Task: estimate the RPBE-D3//r2SCAN+rVV10 result for CF2 adsorbed on a free sheet of graphene (coverage 0.77 per nm², intact) (remark: not checked against measurements).
Answer: adsorption energy (negative if bound) -0.13 eV

Task: estimate the rev-vdW-DF2//r2SCAN+rVV10 result for SiH4 on GaN(0001) where each top Ga atom carries either NH2 (three in four) or NH3 (one in four) (not dissociated, surface concentration 0.95E14 cm-2) (remark: not checked against measurements; the slab has an unscreened polarization field).
Answer: adsorption energy (negative if bound) -0.19 eV

Q: What does rev-vdW-DF2//r2SCAN+rVV10 give for EtOH adsorbed on dried amorphous SiO2, with strained, exposed Si and 1.4 free OH per nm² (not dissociated, surface concentration 0.69E14 cm-2) (remark: the same calculation in r2SCAN+rVV10 missed its lab check; one small patch, and a learned potential made the glass; the surface is metastable, as it has a lower form)?
A: The adsorption energy (negative if bound) is -1.33 eV.

Task: estimate the rev-vdW-DF2 result for Hf(NMe2)4/Al(111) (not dissociated, surface concentration 0.91E14 cm-2) (remark: the same calculation in r2SCAN+rVV10 missed its lab check).
Answer: adsorption energy (negative if bound) -1.78 eV

Task: estimate the ωB97M-V//r2SCAN+rVV10 result for SiMeCl3 adsorbed on Si0.5Ge0.5(100)-(2×1), with one H on each dimer atom (not dissociated, surface concentration 0.82E14 cm-2) (remark: not checked against measurements; one random arrangement of the alloy).
Answer: adsorption energy (negative if bound) -0.44 eV

Q: What does RPBE//rev-vdW-DF2 give for RuF3 adsorbed on F-precovered (11.2 nm⁻²) Al-terminated RuAl(100) (surface cell area 1.07 nm²) (remark: the same calculation in rev-vdW-DF2 missed its lab check on clean surfaces; the surface itself rearranges; the layer rearranges into a higher form than its reference, and a lower one may exist)?
A: The adsorption energy E_ads (negative = bound) is -1.98 eV.

Task: estimate the optB88-vdW//rev-vdW-DF2 result for the MoO2F/Mo(111) adsorption system (remark: the same calculation in rev-vdW-DF2 missed its lab check).
Answer: adsorption energy E_ads (negative = bound) -6.58 eV and ΔE_form (ref. Mo(s), HF(g), H2O(g), H2(g)) -5.05 eV

Q: What does rev-vdW-DF2//r2SCAN+rVV10 give for GeEt4 adsorbed on hydroxylated α-Al2O3(0001), with 15.3 bridging OH per nm² (coverage 0.73 per nm², intact) (remark: not checked against measurements)?
A: The adsorption energy (negative if bound) is -0.62 eV.

Task: estimate the rev-vdW-DF2 result for Ru(C2H5)Cp(CO)2 adsorbed on Ru(0001) precovered with 10.1 H per nm² (surface cell area 1.59 nm²) (remark: this method missed its lab check on clean surfaces; the search may have missed a lower arrangement of the layer).
Answer: adsorption energy E_ads (negative = bound) -2.46 eV and adsorption energy difference from the bare surface (positive if weaker) 0.35 eV

Task: estimate the rev-vdW-DF2//r2SCAN+rVV10 result for F* on clean β-Ga2O3(010) (0.73/nm² coverage) (remark: not checked against measurements; the gap nearly closes, so it's sensitive to the cell and method; the surface is metastable, as it has a lower form).
Answer: adsorption energy (negative if bound) -4.15 eV and E_ads (vs. ½ F2) -2.98 eV

Q: What does ωB97M-V//r2SCAN+rVV10 give for clean monoclinic HfO2(-111) substrate after H2 adsorption (not dissociated, surface concentration 0.76E14 cm-2)?
A: The adsorption energy (negative if bound) is -0.21 eV.

Q: What does HSE06-D3//r2SCAN+rVV10 give for SO2 adsorbate on a clean TiO2(101) substrate (anatase phase) (not dissociated, surface concentration 0.86E14 cm-2) (remark: not checked against measurements)?
A: The adsorption energy (negative if bound) is -0.95 eV.

Q: What does HSE06-D3//r2SCAN+rVV10 give for NH3 adsorption on Ge(100)-2×1 with a single Cl on each atom of every dimer (not dissociated, surface concentration 0.78E14 cm-2) (remark: not checked against measurements)?
A: The adsorption energy (negative if bound) is -0.42 eV.

Task: estimate the rev-vdW-DF2 result for Mo(C6H6)2 on NH-covered TiN(111) (θ = 1 ML NH, next-layer N sites) (not dissociated, surface concentration 1.08E14 cm-2) (remark: not checked against measurements; an idealized termination).
Answer: adsorption energy (negative if bound) -0.54 eV

Q: What does vdW-DF2 give for SiH(NMe2)3 adsorbed on bare θ-TaN(0001), ending in Ta (not dissociated, surface concentration 1.12E14 cm-2) (remark: the same calculation in r2SCAN+rVV10 missed its lab check; the surface is metastable, as it has a lower form; at best metastable, as a reacted form is lower in r2SCAN+rVV10)?
A: The adsorption energy (negative if bound) is -0.83 eV.

Q: What does RPBE//rev-vdW-DF2 give for BHBr2 adsorbed on W(110) (remark: the same calculation in rev-vdW-DF2 missed its lab check; some starts fell apart, so it may be short-lived)?
A: The adsorption energy E_ads (negative = bound) is -1.79 eV and the E_f [HBr(g)/BH3(g)/H2(g) reference] is -3.22 eV.

Q: What does optB88-vdW//rev-vdW-DF2 give for Al(CH3CH(CH2)CH3)2(CH2CHCH2) adsorbed on Al/Co-terminated CoAl(110) (remark: the same calculation in rev-vdW-DF2 missed its lab check; a bond is so stretched that an adsorbate may be little more than its pieces; the program warned about an electronic state; some starts fell apart, so it may be short-lived)?
A: The adsorption energy E_ads (negative = bound) is -3.05 eV and the energy of formation from Al(s), CH4(g) and H2(g) is 5.19 eV.

Task: estimate the rev-vdW-DF2 result for NO adsorbed on the Al-terminated Al3Ti(110) surface (remark: this method missed its lab check).
Answer: adsorption energy E_ads (negative = bound) -3.09 eV and E_f [NH3(g)/H2O(g)/H2(g) reference] 1.13 eV

Q: What does RPBE//rev-vdW-DF2 give for HCHO on the Si/Ti-terminated C54 TiSi2(131) surface (a < b < c setting) (remark: the same calculation in rev-vdW-DF2 missed its lab check)?
A: The adsorption energy E_ads (negative = bound) is -1.66 eV and the E_f [CH4(g)/H2O(g)/H2(g) reference] is 0.71 eV.

Task: estimate the r2SCAN+rVV10//rev-vdW-DF2 result for SiH2I2 adsorbed on Si-terminated hexagonal MoSi2(10-11) (remark: the same calculation in rev-vdW-DF2 missed its lab check).
Answer: adsorption energy E_ads (negative = bound) -0.63 eV and E_f [HI(g)/SiH4(g)/H2(g) reference] -2.04 eV

Q: What does rev-vdW-DF2 give for the NH3/Pt(111) adsorption system (remark: this method missed its lab check)?
A: The adsorption energy E_ads (negative = bound) is -1.19 eV.

Q: What does RPBE//rev-vdW-DF2 give for O2 adsorbed on the Si-terminated NiSi2(111) surface (remark: the same calculation in rev-vdW-DF2 missed its lab check; some starts fell apart, so it may be short-lived)?
A: The adsorption energy E_ads (negative = bound) is -1.36 eV and the formation energy referenced to gas-phase H2O and H2 is 3.36 eV.

Task: estimate the r2SCAN+rVV10 result for SiH(NMe2)3 adsorbed on a free monolayer of MoS2 (not dissociated, surface concentration 0.72E14 cm-2) (remark: not checked against measurements).
Answer: adsorption energy (negative if bound) -0.59 eV

Task: estimate the r2SCAN+rVV10//rev-vdW-DF2 result for CH3CH2CH3/RhSi(011) (MnP-type, Si-terminated, axes b < a < c) (remark: the same calculation in rev-vdW-DF2 missed its lab check).
Answer: adsorption energy E_ads (negative = bound) -0.41 eV and formation energy referenced to gas-phase CH4 and H2 1.10 eV